When trigonal ordered HgS0.5Se0.5 [P3m1] (+1% uniaxial strain along [0001]) is calculated with vdW-DF, the energy relative to the unstrained cell is 0.463 meV/atom and the uniaxial stress, positive in tension is 0.476 GPa.
When BiSbSeTe2 [Cm] (+3% biaxial strain in the (001) plane) is calculated with PET-OMat-S+D3(BJ) (machine-learned potential), the energy relative to the unstrained cell is 8.042 meV/atom and the mean in-plane stress, positive in tension is 1.264 GPa.
We ran GFN1-xTB (tight binding) on rhombohedral ordered Si0.5Ge0.5 [R-3m] (-1.5% biaxial strain in the (11-20) plane, other dimensions held) and found that its energy relative to the unstrained cell is 6.282 meV/atom and its mean in-plane stress, positive in tension is -2.988 GPa.
We ran PBEsol on 4H-Ge (+1% biaxial strain in the (0001) plane) and found that its energy relative to the unstrained cell is 2.244 meV/atom and its mean in-plane stress, positive in tension is 1.470 GPa.
We ran PET-MAD-S 1.6 (machine-learned potential) on tetragonal ordered InP0.5As0.5 [I-42d] (+1% uniaxial strain along [001]) and found that its energy relative to the unstrained cell is 0.556 meV/atom and its uniaxial stress, positive in tension is 0.564 GPa.
When monoclinic InN3Sc2 [C2/m] (+2.4% biaxial strain in the (001) plane) is calculated with PBEsol (remark: doubtful: it includes the strain energy of another functional's geometry), the energy relative to the unstrained cell is 24.64 meV/atom.
When β-Si3N4 [P63/m] (+1.5% biaxial strain in the (0001) plane, other dimensions held) is calculated with GFN1-xTB (tight binding), the energy relative to the unstrained cell is 7.409 meV/atom and the mean in-plane stress, positive in tension is 6.763 GPa.
When HgZnTe2 [P-4m2] (-1.5% uniaxial strain along [001]) is calculated with PBE, the energy relative to the unstrained cell is 0.719 meV/atom and the uniaxial stress, positive in tension is -0.426 GPa.
We ran PET-OMat-S (machine-learned potential) on Li2NiAlO4 [C2/m] (-3% biaxial strain in the (001) plane) and found that its energy relative to the unstrained cell is 7.495 meV/atom and its mean in-plane stress, positive in tension is -3.318 GPa.
When orthorhombic CoFe4Ni2Pd [Amm2] (+4.5% biaxial strain in the (001) plane, other dimensions held) is calculated with PET-OMat-S (machine-learned potential), the energy relative to the unstrained cell is 46.46 meV/atom and the mean in-plane stress, positive in tension is 12.95 GPa.
We ran PET-OMAD-S (machine-learned potential) on monoclinic ordered PbGe0.5Si2.5 [Cm] (-1% uniaxial strain along [010]) and found that its energy relative to the unstrained cell is 0.520 meV/atom and its uniaxial stress, positive in tension is -0.711 GPa.
We ran MACE-MPA-0 (machine-learned potential) on monoclinic ordered In0.5GaAl0.5O3 [Cm] (+1% biaxial strain in the (001) plane) and found that its energy relative to the unstrained cell is 2.052 meV/atom and its mean in-plane stress, positive in tension is 2.821 GPa.
We ran r2SCAN+D3(BJ) on monoclinic ordered WVS2.5Te1.5 [Cm] (-1.2% biaxial strain in the (100) plane) and found that its energy relative to the unstrained cell is 4.193 meV/atom and its mean in-plane stress, positive in tension is -2.595 GPa.
When rhombohedral MgSe2Sr [R-3m] (-2.25% biaxial strain in the (0001) plane, other dimensions held) is calculated with PBEsol, the energy relative to the unstrained cell is 10.54 meV/atom and the mean in-plane stress, positive in tension is -3.113 GPa.
We ran r2SCAN on monoclinic LuO7Si2Y [C2] (+1.6% uniaxial strain along [001], other dimensions held) and found that its energy relative to the unstrained cell is 1.730 meV/atom and its uniaxial stress, positive in tension is 3.298 GPa.
We ran PBEsol on PdPtCo2O4 [C2/m] (-1.5% biaxial strain in the (100) plane) (remark: doubtful) and found that its energy relative to the unstrained cell is 6.553 meV/atom.
We ran GFN1-xTB (tight binding) on ZrTi3N4 [Pm-3m] (-1% uniaxial strain along [001]) and found that its energy relative to the unstrained cell is 0.853 meV/atom and its uniaxial stress, positive in tension is -3.517 GPa.
We ran PET-OMat-S (machine-learned potential) on hexagonal O9TlW3 [P6mm] (-3.6% biaxial strain in the (10-10) plane) and found that its energy relative to the unstrained cell is 54.78 meV/atom and its mean in-plane stress, positive in tension is -17.75 GPa.
When rhombohedral ordered Hf0.6Zr0.4N [R-3m] (-2.25% biaxial strain in the (0001) plane) is calculated with MACE-MPA-0 (machine-learned potential), the energy relative to the unstrained cell is 16.51 meV/atom and the mean in-plane stress, positive in tension is -10.17 GPa.
When rock salt SrTe [Fm-3m] (-1.2% uniaxial strain along [001]) is calculated with rSCAN, the energy relative to the unstrained cell is 1.531 meV/atom and the uniaxial stress, positive in tension is -1.027 GPa.
We ran PET-OMAD-S (machine-learned potential) on tetragonal ordered Ta0.5Nb0.5Se4 [P422] (+2.4% biaxial strain in the (001) plane, other dimensions held) and found that its energy relative to the unstrained cell is 9.174 meV/atom and its mean in-plane stress, positive in tension is 2.618 GPa.
When monoclinic GeN4Sn2 [P21/m] (+2% biaxial strain in the (001) plane) is calculated with PBE, the energy relative to the unstrained cell is 6.929 meV/atom and the mean in-plane stress, positive in tension is 3.608 GPa.
When monoclinic ordered Sr0.5Ca0.5Al2Si2 [P2/m] (-1% biaxial strain in the (001) plane) is calculated with PBE, the energy relative to the unstrained cell is 2.078 meV/atom and the mean in-plane stress, positive in tension is -1.563 GPa.
When rhombohedral LiSbTe2 [R-3m] (-3% biaxial strain in the (0001) plane) is calculated with vdW-DF-cx, the energy relative to the unstrained cell is 12.01 meV/atom and the mean in-plane stress, positive in tension is -2.393 GPa.